HSE run on FrPtP (P21/c) finished: computed band gap E_g = 0.0 eV